| compound | system | functional | remark | result |
|---|---|---|---|---|
| the aqueous equilibrium [Ce(HSO4)(H2O)8]³⁺ ⇌ [Ce(SO4)(H2O)7]²⁺ + H2O + H⁺ | ligand, in any protonation state: sulfate | r2SCAN-D4/SMD//B3LYP-D4 with no outer waters and a literature proton hydration energy | the same calculation in ωB97M-V/SMD missed its lab check; the method's mean absolute error on like measurements is 4.0 log units | acid ionization constant (pK_a) at 25 °C -13.7 |
| loss of H⁺ and H2O from [Zn(C3H4N2)2(H2O)4]²⁺ to give [Zn(C3H4N2)2(OH)(H2O)2]⁺ in aqueous solution | ligand, in any protonation state: pyrazole | LC-ωPBE-D3(BJ)/SMD//B3LYP-D4 with no outer waters and a literature proton hydration energy | the same calculation in ωB97M-V/SMD missed its lab check; the method's mean absolute error on like measurements is 4.1 log units | acid ionization constant (pK_a) at 25 °C 8.0 |
| [Ge(C2O4)2(H2O)2] = [Ge(C2O4)2(OH)(H2O)]⁻ + H⁺ in aqueous solution | ligand, in any protonation state: oxalate | ωB97M-V/C-PCM//B3LYP-D4 with no outer waters and a literature proton hydration energy | the same calculation in ωB97M-V/SMD missed its lab check | acid ionization constant (pK_a) at 25 °C -13.7 |
| loss of H⁺ and H2O from [Cd(C2H8N2)(H2O)4]²⁺ to give [Cd(C2H8N2)(OH)(H2O)2]⁺ in aqueous solution | ligand, in any protonation state: ethylenediamine | ωB97M-V/SMD//B3LYP-D4 with no outer waters and a literature proton hydration energy | this method missed its lab check; the method's mean absolute error on like measurements is 4.1 log units | acid ionization constant (pK_a) at 25 °C 9.2; Δ_rG⦵(25 °C) 52.6 kJ/mol |
| aqueous equilibrium [Sc(NH2OH)(H2O)6]³⁺ ⇌ [Sc(NH2O)(H2O)5]²⁺ + H2O + H⁺ | ligand, in any protonation state: hydroxylamine | r2SCAN-D4/SMD//B3LYP-D4 with 12 explicit outer waters | the same calculation in ωB97M-V/SMD missed its lab check; the method's mean absolute error on like measurements is 2.6 log units; a structure keeps a stray imaginary mode | acid ionization constant (pK_a) at 25 °C 1.2 |